Calculated properties

Zr5FePt2 in Pbam / r²SCAN / unscreened plasma energy of free electrons: 2.64 eV / least unscreened plasma energy over polarisations: 2.31 eV / lowest plasmon: 15.01 eV / sunlight absorbed by an opaque piece: 43 % / daylight through a 10 nm film: 21 % / width of hyperbolic range: 0.00 eV
tetragonal BaRhPdSn2 in I-4m2, tetragonal / r²SCAN / unscreened plasma energy of free electrons: 4.51 eV / least unscreened plasma energy over polarisations: 3.88 eV / lowest plasmon: 11.20 eV / plasmonic quality −ε1/ε2 at 633 nm: 0.07 / sunlight absorbed by an opaque piece: 46 % / daylight through a 10 nm film: 41 %
Y4GePSe2 in P2/m / r²SCAN / unscreened plasma energy of free electrons: 3.74 eV / least unscreened plasma energy over polarisations: 3.57 eV / lowest plasmon: 1.07 eV / width of clear window above plasmon: 0.00 eV / sunlight absorbed by an opaque piece: 64 % / daylight through a 10 nm film: 49 %
tetragonal Nb2Zn in P42/mnm, tetragonal / r²SCAN / unscreened plasma energy of free electrons: 2.54 eV / least unscreened plasma energy over polarisations: 2.31 eV / lowest plasmon: 18.30 eV / plasmonic quality −ε1/ε2 at 633 nm: 0.38 / sunlight absorbed by an opaque piece: 34 % / daylight through a 10 nm film: 19 %
Y3Te4 in Pbam / r2SCAN+rVV10 / unscreened plasma energy of free electrons: 2.18 eV / least unscreened plasma energy over polarisations: 1.67 eV / lowest plasmon: 15.81 eV / interband onset: 0.47 eV / sunlight absorbed by an opaque piece: 73 % / daylight through a 10 nm film: 65 %
monoclinic W3Al2Si4 in C2, monoclinic / r²SCAN / unscreened plasma energy of free electrons: 2.82 eV / least unscreened plasma energy over polarisations: 2.11 eV / lowest plasmon: 21.63 eV / sunlight absorbed by an opaque piece: 56 % / daylight through a 10 nm film: 23 % / width of hyperbolic range: 0.00 eV
Ca3Pd8Ga in R3m / r²SCAN / unscreened plasma energy of free electrons: 3.24 eV / least unscreened plasma energy over polarisations: 2.99 eV / lowest plasmon: 9.28 eV / plasmonic quality −ε1/ε2 at 633 nm: 0.36 / sunlight absorbed by an opaque piece: 38 % / daylight through a 10 nm film: 27 %
tetragonal Sr2Pd4Zn3Ga in P-4m2, tetragonal / r²SCAN / unscreened plasma energy of free electrons: 4.33 eV / least unscreened plasma energy over polarisations: 3.32 eV / lowest plasmon: 10.93 eV / plasmonic quality −ε1/ε2 at 633 nm: 0.89 / sunlight absorbed by an opaque piece: 31 % / daylight through a 10 nm film: 36 %
orthorhombic YIr2GaB in Cmcm, orthorhombic / r²SCAN / unscreened plasma energy of free electrons: 3.68 eV / least unscreened plasma energy over polarisations: 2.97 eV / lowest plasmon: 16.50 eV / sunlight absorbed by an opaque piece: 47 % / daylight through a 10 nm film: 29 % / width of hyperbolic range: 0.00 eV
orthorhombic RhPd5Zn6 in Cmmm, orthorhombic / r²SCAN / unscreened plasma energy of free electrons: 5.96 eV / least unscreened plasma energy over polarisations: 5.56 eV / plasmonic quality −ε1/ε2 at 633 nm: 0.36 / sunlight absorbed by an opaque piece: 36 % / daylight through a 10 nm film: 33 % / width of hyperbolic range: 0.00 eV
monoclinic Y6AlTe5 in C2/m, monoclinic / r2SCAN+rVV10 / unscreened plasma energy of free electrons: 3.68 eV / least unscreened plasma energy over polarisations: 3.46 eV / lowest plasmon: 15.70 eV / sunlight absorbed by an opaque piece: 60 % / daylight through a 10 nm film: 49 % / width of hyperbolic range: 0.00 eV
tetragonal CaNi4Ga2 in P42/mnm, tetragonal / r²SCAN / unscreened plasma energy of free electrons: 4.21 eV / least unscreened plasma energy over polarisations: 3.19 eV / lowest plasmon: 14.58 eV / plasmonic quality −ε1/ε2 at 633 nm: 0.44 / sunlight absorbed by an opaque piece: 37 % / daylight through a 10 nm film: 27 %
Y2Rh2In in C2/c / r²SCAN / unscreened plasma energy of free electrons: 2.80 eV / least unscreened plasma energy over polarisations: 2.19 eV / lowest plasmon: 12.06 eV / plasmonic quality −ε1/ε2 at 633 nm: 0.01 / sunlight absorbed by an opaque piece: 43 % / daylight through a 10 nm film: 26 %
monoclinic La8NiRh2C in P2/m, monoclinic / r²SCAN / unscreened plasma energy of free electrons: 1.77 eV / least unscreened plasma energy over polarisations: 1.49 eV / lowest plasmon: 9.96 eV / plasmonic quality −ε1/ε2 at 633 nm: 0.08 / sunlight absorbed by an opaque piece: 45 % / daylight through a 10 nm film: 30 %
orthorhombic SrCu2Zn5 in Immm, orthorhombic / r²SCAN / unscreened plasma energy of free electrons: 6.18 eV / least unscreened plasma energy over polarisations: 5.67 eV / lowest plasmon: 11.43 eV / plasmonic quality −ε1/ε2 at 633 nm: 1.7 / sunlight absorbed by an opaque piece: 20 % / daylight through a 10 nm film: 31 %
tetragonal Sr2Pt3CuSi4 in P-4m2, tetragonal / r²SCAN / unscreened plasma energy of free electrons: 4.74 eV / least unscreened plasma energy over polarisations: 3.08 eV / lowest plasmon: 16.17 eV / plasmonic quality −ε1/ε2 at 633 nm: 0.79 / sunlight absorbed by an opaque piece: 35 % / daylight through a 10 nm film: 39 %
hexagonal Mg5Zn2Al in P63/mmc, hexagonal / r²SCAN / unscreened plasma energy of free electrons: 5.37 eV / least unscreened plasma energy over polarisations: 4.33 eV / lowest plasmon: 11.63 eV / plasmonic quality −ε1/ε2 at 633 nm: 0.71 / sunlight absorbed by an opaque piece: 25 % / daylight through a 10 nm film: 11 %
SrLaCu2Sb2 in P-3m1 / r2SCAN+rVV10 / unscreened plasma energy of free electrons: 2.41 eV / least unscreened plasma energy over polarisations: 0.99 eV / lowest plasmon: 12.65 eV / sunlight absorbed by an opaque piece: 59 % / daylight through a 10 nm film: 25 % / width of hyperbolic range: 0.21 eV
tetragonal Ba5Au4Zn in P4/mmm, tetragonal / r²SCAN / unscreened plasma energy of free electrons: 4.26 eV / least unscreened plasma energy over polarisations: 4.17 eV / lowest plasmon: 2.89 eV / width of clear window above plasmon: 0.00 eV / plasmonic quality −ε1/ε2 at 633 nm: 0.47 / sunlight absorbed by an opaque piece: 44 %
tetragonal Sc2GaSi2 in P4/mbm, tetragonal / r²SCAN / unscreened plasma energy of free electrons: 3.78 eV / least unscreened plasma energy over polarisations: 3.39 eV / lowest plasmon: 15.85 eV / sunlight absorbed by an opaque piece: 44 % / daylight through a 10 nm film: 18 % / width of hyperbolic range: 0.00 eV
Ce3Tl in Pm-3m / r²SCAN / unscreened plasma energy of free electrons: 1.73 eV / lowest plasmon: 10.20 eV / plasmonic quality −ε1/ε2 at 633 nm: 0.31 / sunlight absorbed by an opaque piece: 37 % / daylight through a 10 nm film: 22 % / mean interband ε2 from 800 to 2500 nm: 53
cubic AgIr2S4 in Fd-3m, cubic / r²SCAN / unscreened plasma energy of free electrons: 2.10 eV / lowest plasmon: 21.28 eV / sunlight absorbed by an opaque piece: 67 % / daylight through a 10 nm film: 53 % / mean interband ε2 from 800 to 2500 nm: 6.5
monoclinic Hf3Zr2TaN6 in C2/m, monoclinic / r²SCAN / unscreened plasma energy of free electrons: 7.02 eV / least unscreened plasma energy over polarisations: 6.37 eV / lowest plasmon: 3.69 eV / width of clear window above plasmon: 0.00 eV / plasmonic quality −ε1/ε2 at 633 nm: 4.0 / sunlight absorbed by an opaque piece: 13 %
Sc4CuAl12 in Im-3m / r²SCAN / unscreened plasma energy of free electrons: 3.52 eV / lowest plasmon: 15.44 eV / plasmonic quality −ε1/ε2 at 633 nm: 0.04 / sunlight absorbed by an opaque piece: 37 % / daylight through a 10 nm film: 15 % / mean interband ε2 from 800 to 2500 nm: 44
orthorhombic VWNiIr in Pmmm, orthorhombic / r²SCAN / unscreened plasma energy of free electrons: 5.64 eV / least unscreened plasma energy over polarisations: 5.45 eV / lowest plasmon: 15.28 eV / sunlight absorbed by an opaque piece: 35 % / daylight through a 10 nm film: 11 % / width of hyperbolic range: 0.00 eV
cubic ZrFe4Pd in F-43m, cubic / r²SCAN / unscreened plasma energy of free electrons: 3.06 eV / lowest plasmon: 14.69 eV / plasmonic quality −ε1/ε2 at 633 nm: 0.19 / sunlight absorbed by an opaque piece: 38 % / daylight through a 10 nm film: 19 % / mean interband ε2 from 800 to 2500 nm: 50
Ca2NiAl4Sn2 in I4/mmm / r²SCAN / unscreened plasma energy of free electrons: 2.65 eV / least unscreened plasma energy over polarisations: 1.86 eV / lowest plasmon: 14.04 eV / sunlight absorbed by an opaque piece: 50 % / daylight through a 10 nm film: 15 % / width of hyperbolic range: 0.00 eV
orthorhombic HfMo5 in Cmmm, orthorhombic / r²SCAN / unscreened plasma energy of free electrons: 7.08 eV / least unscreened plasma energy over polarisations: 6.92 eV / lowest plasmon: 11.07 eV / plasmonic quality −ε1/ε2 at 633 nm: 0.06 / sunlight absorbed by an opaque piece: 33 % / daylight through a 10 nm film: 15 %
orthorhombic NbRh3Sn2 in Imma, orthorhombic / r²SCAN / unscreened plasma energy of free electrons: 3.06 eV / least unscreened plasma energy over polarisations: 1.78 eV / lowest plasmon: 17.47 eV / sunlight absorbed by an opaque piece: 43 % / daylight through a 10 nm film: 19 % / width of hyperbolic range: 0.00 eV
Nb4Sn2C in Pbam / r²SCAN / unscreened plasma energy of free electrons: 2.75 eV / least unscreened plasma energy over polarisations: 2.27 eV / lowest plasmon: 18.66 eV / sunlight absorbed by an opaque piece: 46 % / daylight through a 10 nm film: 21 % / width of hyperbolic range: 0.00 eV
LaPdAuZn in R3m / r²SCAN / unscreened plasma energy of free electrons: 4.95 eV / least unscreened plasma energy over polarisations: 3.62 eV / lowest plasmon: 9.01 eV / plasmonic quality −ε1/ε2 at 633 nm: 0.71 / sunlight absorbed by an opaque piece: 37 % / daylight through a 10 nm film: 42 %
Li2Cd5O5 in C2/m / r²SCAN / unscreened plasma energy of free electrons: 1.52 eV / least unscreened plasma energy over polarisations: 1.06 eV / interband onset: 0.33 eV / sunlight absorbed by an opaque piece: 76 % / daylight through a 10 nm film: 70 % / width of hyperbolic range: 0.00 eV